{"formula": "MnRbI2Cl", "sg": "P4/mmm", "xc": "r2SCAN+U+rVV10", "electron mass (in the ab plane) [m_e]": 0.28, "electron mass (along c) [m_e]": 0.40}
{"formula": "CaMg(TeO3)2", "sg": "C2/c", "xc": "r²SCAN", "nearest neighbours (Te–O) [Å]": 1.85, "nearest neighbours (Mg–O) [Å]": 1.92, "nearest neighbours (Ca–O) [Å]": 2.22}